First-principles data

| crystal | system | method | minimum bond distance r_min(Cu–Cu) [angstrom] | longest Cu-Cu bond distance [angstrom] | Cu(surface)-Al(adsorbate) bond distance [angstrom] |
|---|---|---|---|---|---|
| bare Cu(111) | surface Cu atom (bonded to 9 Cu, and to Al of the adsorbate; level with the adsorbate-free surface's top heavy atom; one of 3 alike) beside intact adsorbed AlCl, coverage 1.14 per nm² | r2SCAN+rVV10 | 2.48 | 2.57 | 2.39 |